First-principles data

Formula & System & Method & Remark & Result \\
\hline
monoclinic HfO$_{2}$($\bar{1}$11) hydroxylated to 2.3 bridged and 2.3 terminal OH groups/nm² & surface O atom (bonded to H and Hf, and to S of the adsorbate; accepting an H bond from O; 0.1 Å above the adsorbate-free surface's top heavy atom) beside intact adsorbed SF4, coverage = 0.76/nm2 & HSE06 ΔSCF on r²SCAN+rVV10 geometries & its lab check passed, but had no case like this; partly dissociated, with a bond stretched by over 18%; at best metastable, as a reacted form is lower & O 1s BE (vs. E$_{vac}$ of the adsorbate-free surface, one-point calibration to experiment) 537.20 eV; O 1s binding energy shift relative to the substrate peak 2.00 eV \\
hydroxylated α-cristobalite SiO$_{2}$(101) (single silanols, 4.9 OH/nm²) & surface O atom (bonded to Si, and to Zn of the adsorbate; 0.3 Å below the adsorbate-free surface's top heavy atom) beside the adsorbed product of the step O-ZnMe* + H → O-Zn(CH2)* + H2 (earlier: ZnMe2 binds at O-H and loses Me as CH4), coverage = 0.61/nm2 & PBEsol ΔSCF on r²SCAN+rVV10 geometries & its lab check passed, but had no case like this; the product may have lower forms & O 1s BE (vs. E$_{vac}$ of the adsorbate-free surface, one-point calibration to experiment) 536.84 eV; O 1s binding energy shift relative to the substrate peak -1.11 eV \\
Ge(100)-(2×1) with one OH and one H coadsorbed on each dimer in a non-alternating arrangement along the row & surface O atom (bonded to Ge, and to Si of the adsorbate; 0.1 Å above the adsorbate-free surface's top heavy atom) beside the adsorbed product of the step O-H* + SiH2Cl2 → O-SiH2Cl* + HCl, coverage = 0.78/nm2 & HSE06 ΔSCF on r²SCAN+rVV10 geometries & its lab check passed, but had no case like this; the product may have lower forms & O 1s BE (vs. E$_{vac}$ of the adsorbate-free surface, one-point calibration to experiment) 535.84 eV \\
surface-hydroxylated m-ZrO$_{2}$(001) (7.5 OH_br/nm²) & surface O atom (bonded to 2 Zr, and to Hf of the adsorbate; level with the adsorbate-free surface's top heavy atom; one of 2 alike) beside reacted Hf(NMe2)4 (turned into C8H26HfN4 (with H2 from the slab, on O)), coverage = 0.93/nm2 & HSE06 ΔSCF on r²SCAN+rVV10 geometries & its lab check passed, but had no case like this; other products may be lower & O 1s BE (vs. E$_{vac}$ of the adsorbate-free surface, one-point calibration to experiment) 534.56 eV; O 1s binding energy shift relative to the substrate peak -0.48 eV \\
hydroxylated ZnO(10$\bar{1}$0) surface of wurtzite with 3.0 terminal OH, 3.0 bridging OH and 3.0 H$_{2}$O molecules per nm² & O atom (in C5HF6O2; bonded to C) of reacted hexafluoroacetylacetone (enol) (split into C5HF6O2 (on Zn) and H (on O)), coverage = 0.75/nm2 & HSE06 ΔSCF on r²SCAN+rVV10 geometries & its lab check passed, but had no case like this; other products may be lower & O 1s BE (vs. E$_{vac}$ of the adsorbate-free surface, one-point calibration to experiment) 536.60 eV; O 1s binding energy shift relative to the substrate peak 1.65 eV \\
β-Si$_{3}$N$_{4}$(0001) surface with 6.0 NH$_{2}$ and 6.0 NH groups per nm² & O atom (in a molecule with no bond to the surface; bonded to C and Hf; O-C 1.42 Å, O-Hf 1.91 Å) of intact adsorbed Hf(OtBu)4, coverage = 0.67/nm2 & r²SCAN ΔSCF on r²SCAN+rVV10 geometries & its lab check passed, but had no case like this & O 1s BE (vs. E$_{vac}$ of the adsorbate-free surface, one-point calibration to experiment) 536.13 eV \\
Si(100)-(2×1) with one OH and one H coadsorbed on each dimer in a non-alternating arrangement along the row & surface O atom (bonded to H and Si, and to Al of the adsorbate; donating an H bond to O; level with the adsorbate-free surface's top heavy atom) beside intact adsorbed Al(NMe2)3, coverage = 0.85/nm2 & PBEsol ΔSCF on r²SCAN+rVV10 geometries & its lab check passed, but had no case like this; the surface is metastable, as it has a lower form; at best metastable, as a reacted form is lower & O 1s BE (vs. E$_{vac}$ of the adsorbate-free surface, one-point calibration to experiment) 537.41 eV \\
pristine Co(0001) & O atom (bonded to C, and to 3 Co of the surface) of intact adsorbed CF3COOH, coverage = 1.19/nm2 & r²SCAN ΔSCF on r²SCAN+rVV10 geometries & its lab check passed, but had no case like this & O 1s BE (vs. E$_{F}$, one-point calibration to experiment) 531.08 eV \\
hexagonal La$_{2}$O$_{3}$ with a bare (0001) surface & surface O atom (bonded to H and 3 La; donating an H bond to Br; 0.4 Å above the adsorbate-free surface's top heavy atom) beside reacted HBr (split into Br (on La) and H (on O)), coverage = 0.83/nm2 & r²SCAN ΔSCF on r²SCAN+rVV10 geometries & its lab check passed, but had no case like this; other products may be lower; a little less sure, as it converged slowly & O 1s BE (vs. E$_{vac}$ of the adsorbate-free surface, one-point calibration to experiment) 535.65 eV \\
bare non-crystalline Al$_{2}$O$_{3}$ & surface O atom (bonded to 2 Al, and to W of the adsorbate; 0.1 Å above the adsorbate-free surface's top heavy atom) beside intact adsorbed WF6, coverage = 0.90/nm2 & r²SCAN ΔSCF on r²SCAN+rVV10 geometries & its lab check passed, but had no case like this; one small patch, and a learned potential made the glass; partly dissociated, with a bond stretched by over 18%; at best metastable, as a reacted form is lower & O 1s BE (vs. E$_{vac}$ of the adsorbate-free surface, one-point calibration to experiment) 538.00 eV; O 1s binding energy shift relative to the substrate peak 1.12 eV; initial-state contribution to the substrate-referenced oxygen 1s binding-energy shift 1.37 eV; core-hole screening contribution to the O 1s BE shift relative to the substrate signal -0.25 eV \\
dimer-reconstructed Si$_{0.5}$Ge$_{0.5}$(100) bearing OH on Si and H on Ge in all dimers, in an alternating left-right pattern along the row & surface O atom (bonded to Si; accepting an H bond from N; 0.1 Å above the adsorbate-free surface's top heavy atom) beside reacted Sn(NMe2)4 (turned into C8H26N4Sn (with H2 from the slab, on Ge)), coverage = 0.82/nm2 & HSE06 ΔSCF on r²SCAN+rVV10 geometries & its lab check passed, but had no case like this; one random arrangement of the alloy; other products may be lower & O 1s BE (vs. E$_{vac}$ of the adsorbate-free surface, one-point calibration to experiment) 533.05 eV \\
clean (111)-oriented Cu$_{2}$O surface & surface O atom (bonded to 3 Cu, and to Al of the adsorbate; 0.4 Å below the adsorbate-free surface's top heavy atom) beside reacted AlMe2Cl (split into CH3AlCl (on Cu and O) and CH3O (with O from the slab, with no bond to the surface)), coverage = 0.81/nm2 & PBEsol ΔSCF on r²SCAN+rVV10 geometries & its lab check passed, but had no case like this; another termination may be more stable; the surface is metastable, as it has a lower form; other products may be lower & O 1s BE (vs. E$_{vac}$ of the adsorbate-free surface, one-point calibration to experiment) 536.46 eV; O 1s binding energy shift relative to the substrate peak 0.45 eV \\